{"compound": "Fe7Al2", "space_group": "P-3m1", "method": "DFT (PBEsol)", "K0 [GPa]": 169}
{"compound": "CdPbTe2", "space_group": "R-3m", "method": "PET-OMAD-S (machine-learned potential)", "K0 [GPa]": 45}
{"compound": "SnTiSe2Te2", "space_group": "P2/m", "method": "r²SCAN+rVV10", "K0 [GPa]": 32}
{"compound": "Y2GaCu3O6", "space_group": "C2/m", "method": "MACE-MPA-0 (machine-learned potential)", "K0 [GPa]": 116}
{"compound": "KNaZn2Bi2", "space_group": "P4mm", "method": "PET-MAD-S 1.6 (machine-learned potential)", "K0 [GPa]": 17}
{"compound": "Be6Te5O", "space_group": "P31m", "method": "DFT (PBEsol)", "K0 [GPa]": 72}
{"compound": "Ti2W5", "space_group": "R-3m", "method": "PET-OMAD-S (machine-learned potential)", "K0 [GPa]": 226}
{"compound": "Y4N2BrCl5", "space_group": "Cm", "method": "DFT (PBEsol)", "K0 [GPa]": 26}
{"compound": "Sc2RuNi", "space_group": "Fm-3m", "method": "SOGGA11", "K0 [GPa]": 119}
{"compound": "NaCuHgSiS4", "space_group": "I-4", "method": "PET-MAD-S 1.6 (machine-learned potential)", "K0 [GPa]": 57}
{"compound": "Ag2ZnSnS3Te", "space_group": "Cm", "method": "DFT (PBEsol)", "K0 [GPa]": 58}
{"compound": "caesium niobate (CsNbO3)", "space_group": "R3m", "method": "DFT-LDA", "remark": "doubtful: the cell is unstable against strain in DFT", "K0 [GPa]": 110}
{"compound": "KInSTe", "space_group": "Cc", "method": "MACE-MPA-0 (machine-learned potential)", "K0 [GPa]": 20}
{"compound": "Rb2InScS4", "space_group": "P-3m1", "method": "PET-MAD-S 1.6 (machine-learned potential)", "K0 [GPa]": 50}
{"compound": "ordered Ta1.5Nb0.5Mn", "space_group": "Fmm2", "method": "MACE-MPA-0 (machine-learned potential)", "K0 [GPa]": 237}
{"compound": "Rb2AuI", "space_group": "Fm-3m", "method": "DFT (PBEsol)", "K0 [GPa]": 14}
{"compound": "Na2CdZn3AlGaS8", "space_group": "P1", "method": "DFT (PBEsol)", "K0 [GPa]": 58}
{"compound": "ScYN2", "space_group": "P4mm", "method": "PET-OMat-S (machine-learned potential)", "K0 [GPa]": 166}
{"compound": "AuBiO2", "space_group": "C2/m", "method": "MACE-MPA-0 (machine-learned potential)", "K0 [GPa]": 59}
{"compound": "Y3SnAs4", "space_group": "Pm-3m", "method": "DFT (PBEsol)", "K0 [GPa]": 78}
{"compound": "Pd4Te", "space_group": "P-42_1c", "method": "DFT (PBEsol)", "K0 [GPa]": 157}
{"compound": "SbAs3O4F4", "space_group": "P1", "method": "HSE06+D3(BJ)", "K0 [GPa]": 12}
{"compound": "Cd2Si2Bi3Sb", "space_group": "C2", "method": "r2SCAN meta-GGA", "K0 [GPa]": 43}
{"compound": "ZnAg3", "space_group": "Pmmm", "method": "DFT (PBEsol)", "K0 [GPa]": 116}
{"compound": "CsRbIBr", "space_group": "Imm2", "method": "PET-MAD-S 1.6 (machine-learned potential)", "K0 [GPa]": 10}
{"compound": "Sb3AsO4F4", "space_group": "P1", "method": "rVV10", "K0 [GPa]": 20}
{"compound": "RbKBaSnI6", "space_group": "R3", "method": "HSE06 hybrid DFT", "K0 [GPa]": 14}
{"compound": "Mg7S3Te4", "space_group": "Imm2", "method": "DFT (PBEsol)", "K0 [GPa]": 42}
{"compound": "Ba2Sr2CuPdO4Se2", "space_group": "I-4m2", "method": "DFT (PBEsol)", "K0 [GPa]": 67}
{"compound": "RhCdIn", "space_group": "Imma", "method": "HSE03", "K0 [GPa]": 101}
{"compound": "Sc3RhIn2", "space_group": "P4/mmm", "method": "MACE-MPA-0 (machine-learned potential)", "K0 [GPa]": 72}
{"compound": "In5AlSb5As", "space_group": "P3m1", "method": "DFT (PBEsol)", "K0 [GPa]": 46}